Computed values

MnP-type RhSb by r²SCAN => imaginary dielectric function ε$_2$ (interband only) at 3 eV 14, imaginary dielectric function ε$_2$ (interband only) at 5 eV 14
BaZrCl6 in C2/c by r2SCAN+rVV10 => ΔE$_f$ -2.50 eV per atom
trigonal Cl2 Cs3 I1 in P$\bar{3}$m1, trigonal by r2SCAN shifted to the HSE06 gap + spin-orbit coupling => direct absorption edge (α = 1 μm⁻¹) 4.96 eV, calculated energy difference ΔE (absorption onset minus band gap) 0.27 eV, direct absorption edge (α = 10 μm⁻¹) 5.82 eV, α at 589 nm (direct transitions only) 0.00 per μm, ideal solar conversion efficiency of a 0.5 micron thick PV cell without phonon-assisted absorption 0.0 %
ScTiCo2 in P4/mmm by r²SCAN => volume 14.4 Å³ per atom